{"compound": "the reaction Hf(CH3O)(MeCp)(CH3)* → Hf(CH3O)(CH3)* + (MeCp)* on Hf/N-terminated HfN(100)", "method": "rev-vdW-DF2", "length of the breaking Hf-C bond in the transition state [Å]": 2.85, "TS imaginary mode frequency with a frozen slab (absolute value) [1/cm]": 24, "net adsorbate charge at the transition state from Bader analysis [e]": -0.81, "ZPE difference between transition state and initial state [eV]": -0.05}